Calculated properties

[r2SCAN+rVV10] Cl/diamond(100), coverage 11.9 Cl nm⁻², adsorbed on the clean 2×1 reconstruction with symmetric dimers, 1.01 nm² cell (remark: from a provisional projection; r2SCAN+rVV10's magnetism here may be an artefact): ⟨ICOHP⟩ of intact C–C back bonds, before modification, surface C sites taking up 1 added Cl = -12.84 eV, mean ICOHP of the intact C–C back bonds after modification, for surface C bonded to 1 added Cl = -9.99 eV